First-principles data

[DFT-r2SCAN] amorphous In-Ga-Zn oxide (In:Ga:Zn = 3:1:1), Zn atom (neighbours O at 1.88, 1.91, 2.03 and 2.13 Å; nearest metal Ga at 3.01 Å), defect-free, quenched sample 8 (remark: not checked against measurements; a learned potential made the glass): initial-state contribution to the Zn 1s binding energy shift from the average over Zn atoms in the defect-free film = 0.17 eV
[DFT-r2SCAN] amorphous In-Zn oxide (In:Zn = 1:5), Zn atom (bonded to 4 O; 3.51 Å from the defect) at an O vacancy holding one H (charge -1; as H on metal; the missing O was bonded to 1 In and 3 Zn; nearest metals Zn at 1.9 Å, Zn at 2.0 Å, Zn at 2.1 Å, In at 2.6 Å and Zn at 3.1 Å) (remark: not checked against measurements; a learned potential made the glass; metals trap two of the electrons, and in HSE06 such forms are almost never as stable as charge +1; without the cell's charged background, about 0.2 eV higher per unit of positive charge; with the core hole its sign may differ): initial-state contribution to the Zn 1s binding energy shift from the average over Zn atoms in the defect-free film = -0.30 eV, initial-state ΔBE(Zn 1s) vs. the same atom without the defect = -0.07 eV